DFT results

NiZnAs [P4/nmm] was studied in revTPSS, where its density of states within about 0.2 eV of the Fermi level equals 0.438 states/eV per atom.
Within PET-OMat-S (machine-learned potential), ScFe3B2 [P6/mmm] (remark: without LO-TO splitting) is found to have a highest zone-center phonon frequency of 649 cm⁻¹.
brownmillerite Sr2In2O5 (under uniaxial strain of -1.5% in the [010] direction, other dimensions fixed) was studied in r2SCAN (remark: doubtful), where its hole mass (harmonic mean over directions) equals 0.730 m_e.
Cu3AuAg2Zn8 [Pm] (under 2.5 GPa) was studied in r2SCAN, where its calculated band gap equals 0.0 eV.
LaPtGaSi [Cmcm] was studied in PBEsol, where its formation energy equals -1.0 eV per atom.
TiNi2Pd2Cu3 [P4mm] was studied in PET-OMat-S (machine-learned potential), where its bulk modulus equals 165 GPa.
Within r2SCAN, TlIrS2 [P6_3/mmc] is found to have a volume of 20 Å³ per atom.
Ag4In4Se5S3 [P1] was studied in PBEsol, where its volume equals 26 Å³ per atom.